* Zr2Mo3Si4 (#14): MACE-MPA-0 (machine-learned potential) lowest ω_opt(Γ) (< 0 if imaginary) 83.32 cm-1
* Al2B3P4As(11-20) (#160), 6.9-Å-thick slab: PBEsol surface energy σ 0.92 J/m²
* TiNb2Cu12 (#87): r2SCAN density ρ 8.706 g/cm3, mean nearest-neighbor separation 2.490 Å, cell parameter a 5.688 Å, lattice constant c 11.75 Å, average bond length from Nb to its 12 closest atoms 2.643 Å, average bond length from Ti to its 12 closest atoms 2.619 Å
* Ba5Bi2O2 (C2/m), (001) surface, 15.5 Å film: HSE06 ionization potential (IP) 2.99 eV